DFT results

r²SCAN run on Hf2MoPt [P4/mmm] finished: lattice parameter a = 3.338 Å, cell parameter along the c axis = 6.473 Å, calculated density = 14.92 g/cm3, mean NN distance = 2.852 Å
HSE run on Co5Ni3Cu2 [Amm2] (remark: doubtful: it includes the strain energy of another functional's geometry) finished: E_f = 0.02 eV per atom
GGA-PBEsol run on FeNi2Co2Pt4 [Cm] finished: E_f = -0.11 eV per atom
GGA-PBEsol run on Ca8Pd5AuZn2 [Fmm2], Fmm2 order with 17% unlike pairs finished: mean atomic volume = 23.6 Å³/atom
HSE run on Hf4NbMoSe6Te6 [P1] finished: net magnetization = 0.07 Bohr magnetons per atom
r²SCAN run on Fe2S3 [P-31c] (remark: doubtful) finished: E_f = -0.38 eV per atom
GGA-PBEsol run on Al7P2Bi3Sb2 [Cm] finished: E_f = -0.10 eV per atom
GGA-PBEsol run on CoNi3Ag4 [R3m] finished: density of states N(E) averaged over approximately EF ± 0.2 eV = 1.085 states/eV per atom, spin polarization near the Fermi level = -64.21 %, largest local spin magnetic moment μ_spin = 1.804 Bohr magnetons